We ran vdW-DF-C09 on a substitutional N impurity at the O site (site 2 of 3) in kagome-staircase nickel orthovanadate (1 in 16) (remark: doubtful: it includes the strain energy of another functional's geometry) and found that its substitution energy E_sub is 3.32 eV.
When Sn substituting for Ge (site 2 of 3) in IrGe4 in P3121 (1 in 24) is calculated with r²SCAN, the substitution energy E_sub is 0.14 eV.
When a substitutional C impurity at the O site (2-fold site) in trigonal Ba5V5O14 in P-3m1 (1 in 14) is calculated with WC (remark: doubtful: it includes the strain energy of another functional's geometry), the substitution energy E_sub is 6.27 eV.
We ran optB86b-vdW on a substitutional Mn impurity at the Sn site in L12 Pd3Sn in Pm-3m (1 in 8) (remark: doubtful: it includes the strain energy of another functional's geometry) and found that its substitution energy E_sub is 1.55 eV.
When a substitutional Sr impurity at the La site in orthorhombic lanthanum lutetium oxide (1 in 8) is calculated with r2SCAN+D3(BJ)-ATM, the substitution energy E_sub is 3.63 eV.
We ran GGA-PBEsol on Os substituting for Fe (10-fold site) in Fe6B2Si in Immm (1 in 24) (remark: doubtful: the cells may be in different spin or electronic states, so their differences needn't come from the stated change) and found that its substitution energy E_sub is 0.61 eV.
We ran r²SCAN on As substituting for Si in Pd13Si2 in P-1 (1 in 4) and found that its substitution energy E_sub is 0.91 eV.
We ran r2SCAN+rVV10 on a substitutional Pt impurity at the Pd site in cubic Pd2AgZn in Fm-3m (1 in 16) and found that its substitution energy E_sub is 0.15 eV.
When a substitutional Bi impurity at the Ir site in monoclinic RhIr2Te6 in C2/m (1 in 12) is calculated with HSE (remark: doubtful: it includes the strain energy of another functional's geometry), the substitution energy E_sub is 2.69 eV.
We ran r²SCAN on a substitutional Co impurity at the Pd site in orthorhombic TaPd2 in Immm (1 in 18) and found that its substitution energy E_sub is 1.16 eV.
When a substitutional N impurity at the O site in tetragonal copper sulphate in P-42c (1 in 16) is calculated with MACE-MPA-0 (machine-learned potential) (remark: doubtful: the cells may differ in a second way, such as a distortion that only some of them made, so their differences needn't come from the stated change), the substitution energy E_sub is 3.87 eV.
We ran SCAN+rVV10 on Fe substituting for Ni in Y2NiGe3 in P6/mmm (1 in 4) (remark: doubtful: it includes the strain energy of another functional's geometry) and found that its substitution energy E_sub is 1.29 eV.
When a substitutional S impurity at the Br site (4-fold site) in orthorhombic cesium lead tribromide in Cmcm (1 in 18) is calculated with r2SCAN-L (remark: doubtful: it includes the strain energy of another functional's geometry), the substitution energy E_sub is 2.45 eV.
When a substitutional Bi impurity at the As site (next to 4 Ga) in tetragonal Ga4BAs5 in I-4 (1 in 15) is calculated with r²SCAN, the substitution energy E_sub is 1.58 eV.
We ran r²SCAN on a substitutional Ge impurity at the As site (next to 4 In) in rhombohedral In3Ga2As2Sb3 in R3m (1 in 8) and found that its substitution energy E_sub is 1.11 eV.
We ran rVV10 on a substitutional Cu impurity at the Te site (site 3 of 3) in monoclinic arsenic(III) telluride (1 in 18) and found that its substitution energy E_sub is 1.52 eV.